Simulation summary

c-silicon, carbon–carbon complex (C_i–C_i), charge -1, spin 1/2, about Cs symmetry, nucleus: Si with 4 Si at 2.32 to 2.36 Å, 3.43 Å from the atom with the most spin, mean of 2 alike by PBEsol on HSE06 geometries (remark: the isotropic part lacks core polarization) => ²⁹Si a_iso -44.6 MHz, anisotropic ²⁹Si hyperfine constant b (A∥ = a + 2b) -5.63 MHz
3C-silicon carbide, vacancy–oxygen complex (V_Si–O_C), 3C polytype, charge -1, spin 1/2, about Cs symmetry, nucleus: Si with 4 C at 1.83 to 1.91 Å, 1.83 Å from the atom with the most spin by DD-PBE0 on HSE06 geometries (remark: the isotropic part lacks core polarization) => ²⁹Si a_iso 26.5 MHz, anisotropic ²⁹Si hyperfine constant b (A∥ = a + 2b) 0.48 MHz
beta-silicon nitride [P6_3/m, #176], nitrogen self-interstitial, charge 0, spin 1/2, about Cs symmetry, nucleus: Si with 4 N at 1.68 to 1.71 Å, 1.68 Å from the atom with the most spin by HSE06 (remark: the isotropic part lacks core polarization) => ²⁹Si a_iso 17.6 MHz, anisotropic ²⁹Si hyperfine constant b (A∥ = a + 2b) -1.13 MHz